Calculated properties

According to DD-PBE0 on HSE06 geometries, the tin-vacancy pair (Sn(Ga)–Vac(Zn)) in InGaZnO4 in P2/m, no. 10 (Ga and Zn ordered in rows, charge 0, spin 1/2, about C1 symmetry, nucleus: Zn with 4 O at 1.96 to 2.01 Å, 4.4 Å from the atom with the most spin) (remark: this charge is never the stable one; the isotropic part lacks core polarization) has an isotropic ⁶⁷Zn hyperfine coupling a of -2.38 MHz and an axial ⁶⁷Zn hyperfine coupling b (A∥ = a + 2b) of 0.36 MHz.
According to ωB97M-V//r2SCAN+rVV10, the reaction O-H* + HfCl4 → O-HfCl3* + HCl (first ligand exchange) on non-crystalline SiO2 with 4.1 surface OH per nm² (cell cross-section 1.45 nm² parallel to the surface) (remark: r2SCAN+rVV10 missed its lab check on barriers; one patch of a glass that a learned potential made; the reference surface relaxed to a lower form) has an activation barrier (from the adsorbed state) of 0.71 eV, a transition-state energy (relative to the separated reactants) of -0.61 eV, a reverse barrier (from the adsorbed products) of 0.42 eV and an overall barrier (largest rise from any state to a later one, desorption included) of 0.71 eV.
According to r2SCAN+rVV10, monoclinic (P21/c) ZrO2 with Sc on 6.25% of the cation sites and compensating vacancies on 1.56% of the O sites (clamped to the polar phase's (001) plane at +2% biaxial strain, in its own lowest orientation, one quasi-random Zr30Sc2O63 cell) has a mean Bader charge of Sc of 2.11 e, a mean Bader charge of Zr of 2.68 e and a mean Bader charge of O of -1.34 e.
At the ωB97M-V/SMD//B3LYP-D4 with 12 explicit outer waters level, the aqueous half-reaction [Ru(OH)5(H2O)]⁻ + H⁺ + e⁻ ⇌ [Ru(OH)4(H2O)2]⁻ (remark: the method's mean absolute error on like measurements is 0.19 V) shows a standard reduction potential vs SHE of 0.81 V.
At the r2SCAN on r2SCAN+rVV10 geometries level, reacted PCl3 (split into P (on Mo) and 3 × Cl (on Mo)) on bare Mo(110) (coverage 0.89 per nm²) (remark: other products may be lower) shows a work function with the adsorbate of 4.65 eV.
At the r2SCAN on HSE06 geometries level, Mg on Si's site in diamond cubic Si in Fd-3m (charge -1, spin 1/2, about C3v symmetry, nucleus: Si with 4 Si at 2.35 to 2.36 Å, 5.77 Å from the atom with the most spin, mean of 3 alike) (remark: the isotropic part lacks core polarization) shows an isotropic ²⁹Si hyperfine coupling a of -9.98 MHz and an axial ²⁹Si hyperfine coupling b (A∥ = a + 2b) of -2.12 MHz.
At the r2SCAN on r2SCAN+rVV10 geometries level, a Cl atom (in Cl4MoO; bonded to Mo; one of 3 alike) of reacted MoOCl4 (split into Cl3MoO (on O) and Cl (on Hf)) on non-crystalline HfO2 carrying 6.7 OH per nm² of surface (at a coverage of 0.84/nm²) (remark: one small patch, and a learned potential made the glass; other products may be lower; less sure, as electrons probably drifted into a level that the hole pulls down) shows a Bader charge of Cl (with the core hole, counting its charge) of 0.12 e and an adsorbate's gain of Bader electrons with the core hole (which overstates the charge transfer) of 0.26.
At the harmonic transition-state theory on RPBE//rev-vdW-DF2 level, the reaction Ru(tmm)* → Ru(CH2C(CH)CH2)* + H* on Ru(10-15) (tmm: trimethylenemethane) shows a log10 of the forward rate constant in s⁻¹ (200 °C) of 4.8, a log10 of the forward rate constant in s⁻¹ (300 °C) of 6.2, a log10 of the forward rate constant in s⁻¹ (400 °C) of 7.1 and a log10 of the backward rate constant in s⁻¹ (300 °C, per site at unit coverages) of 6.7.